Calculated properties

According to DFT-LDA, cubic (B1) GaN with 6.25% Zn on the cation sublattice and 2.08% compensating vacancies on the N sublattice (zero stress, one Ga45Zn3N47 special quasirandom structure (SQS)) (remark: the same calculation in r2SCAN+rVV10 missed its lab check) has an energy relative to the wurtzite-type (B4) structure of 791.4 meV per formula unit.
According to HSE06 on r2SCAN+rVV10 geometries, the layered hexagonal polymorph of GaN (kept unbuckled) with scandium on 16.7% of all metal sites and every other basal plane left dopant-free (Ga40Sc8N48 supercell, zero stress) (remark: not checked against measurements) has an energy relative to the wurtzite-type (B4) structure of 350.6 meV per formula unit.
According to HSE06 on r2SCAN+rVV10 geometries, layered hexagonal (held flat) AlN with Yb on 25% of the cation sites (stress-free, one quasi-random Al36Yb12N48 cell) (remark: not checked against measurements) has an energy relative to the wurtzite-type (B4) structure of 205.2 meV per formula unit.
At the r2SCAN meta-GGA level, AlN in the flat-layer P6_3/mmc-type hexagonal structure (planarity imposed), with Zn on 25% and Si on 25% of cation sites (zero stress, one Al24Zn12Si12N48 special quasirandom structure (SQS)) (remark: not checked against measurements) shows an energy relative to the wurtzite-type (B4) structure of 402.4 meV per formula unit.
At the GGA-PBEsol level, rock salt Al0.75Sc0.25N with O on 6.25% of the anion sites and compensating vacancies on 2.08% of the cation sites (stress-free, one quasi-random Al35Sc12N45O3 cell) (remark: the same calculation in r2SCAN+rVV10 missed its lab check) shows an energy relative to the wurtzite-type (B4) structure of 75.5 meV per formula unit.
At the GGA-PBEsol level, zinc blende Al0.83Sc0.17N with Lu on 2.08% of the cation sites (stress-free, one quasi-random Al39Sc8LuN48 cell) (remark: not checked against measurements) shows an energy relative to the wurtzite-type (B4) structure of 71.4 meV per formula unit.
At the r2SCAN+rVV10 level, rock salt Al0.83Sc0.17N with La on 8.33% of the cation sites (stress-free, one quasi-random Al36Sc8La4N48 cell) (remark: this method missed its lab check) shows an energy relative to the wurtzite-type (B4) structure of 329.8 meV per formula unit.
According to r2SCAN meta-GGA, zinc blende GaN with Zn on 16.7% of the cation sites and Hf on 16.7% of the cation sites (stress-free, one quasi-random Ga32Zn8Hf8N48 cell) (remark: not checked against measurements) has an energy relative to the wurtzite-type (B4) structure of 10.5 meV per formula unit.
At the GGA-PBEsol level, Be/O co-doped GaN (4.17% Be on metal sites, 4.17% O on anion sites) constrained to the flat-layered hexagonal geometry (zero stress, one Ga46Be2N46O2 special quasirandom structure (SQS)) (remark: not checked against measurements) shows an energy relative to the wurtzite-type (B4) structure of 443.5 meV per formula unit.
According to r2SCAN meta-GGA, scandium-doped GaN, hexagonal BN-like polymorph with planarity enforced, 41.7% cation-site doping (zero stress, one Ga28Sc20N48 special quasirandom structure (SQS)) (remark: not checked against measurements) has an energy relative to the wurtzite-type (B4) structure of 147.6 meV per formula unit.
At the GGA-PBEsol level, AlN in the flat-layer P6_3/mmc-type hexagonal structure (planarity imposed), with Zn on 25% and Zr on 25% of cation sites (zero stress, one Al24Zn12Zr12N48 special quasirandom structure (SQS)) (remark: not checked against measurements) shows an energy relative to the wurtzite-type (B4) structure of 94.1 meV per formula unit.
At the GGA-PBEsol level, zinc blende Al0.75Sc0.25N with Y on 8.33% of the cation sites (stress-free, one quasi-random Al32Sc12Y4N48 cell) (remark: not checked against measurements) shows an energy relative to the wurtzite-type (B4) structure of 112.4 meV per formula unit.